Task: estimate the r²SCAN+U result for LiGeVO4 (Imma).
Answer: mean atomic volume 9.7 Å^3/atom

Q: What does hybrid DFT (HSE06) give for Rb2CuVTe2Se2 (Fdd2)?
A: The calculated direct gap E_g^dir is 1.58 eV.

Task: estimate the DFT (PBEsol) result for CuTaO3 (C2/m).
Answer: modulus of rigidity 28 GPa and E-modulus 71 GPa

Q: What does r²SCAN+rVV10 give for Li2PbTeO6 (R-3)?
A: The net magnetic moment μ is 0.00 μB per atom.

Q: What does hybrid DFT (HSE06) give for MnClF (Pmmn)?
A: The calculated direct gap E_g^dir is 5.06 eV.

Q: What does DFT (r2SCAN) give for NaY11Zr3TcO24 (P1) (remark: the magnetic order is undecided)?
A: The largest site-resolved magnetic moment is 1.75 μ_B.

Q: What does hybrid DFT (HSE06) give for Sr2ZnP2 (Cmc21)?
A: The calculated direct gap E_g^dir is 1.58 eV and the calculated band gap including spin-orbit coupling is 1.54 eV.

Q: What does hybrid DFT (HSE06) give for LiInSi2N4 (Pc)?
A: The calculated VBM–CBM gap is 3.99 eV.